DFT results

With vdW-DF-cx, we obtain for trigonal NbSiC2 [#156] an electronic density of states near the Fermi level (within about 0.4 eV) of 0.324 states/eV per atom.
Calculations on a neutral vacant Ti site (next to 6 N) in trigonal Ti2NbCN2 [#156] (24-atom cell) with r²SCAN yield an electronic density of states near the Fermi level (within about 0.4 eV) of 0.326 states/eV per atom.